* c-boron nitride, C atom occupying a B lattice site paired with a Si atom occupying a B lattice site, charge +1, spin 1/2, about Cs symmetry, nucleus: N with 2 B at 1.49 Å and 1 Si at 1.63 Å, 2.07 Å from the atom with the most spin: DD-PBE0 on HSE06 geometries (remark: this charge is never the stable one) a_iso(¹⁴N) 67.5 MHz, ¹⁴N anisotropic hyperfine constant b (A∥ = a + 2b) 7.70 MHz, CQ(¹⁴N) -1.49 MHz, Voronoi spin population of the atom 0.144 electrons